BaPdP in I41md, (110) surface, 12.4 Å film by HSE12 -> work function φ 3.03 eV